r²SCAN run on PbMg(CO3)2 (space group R-3) finished: static permittivity ε_s in the screened Coulomb potential of a point charge = 13.6
r²SCAN run on BaSrTi2O6 (space group R3m) finished: static permittivity ε_s in the screened Coulomb potential of a point charge = 71.5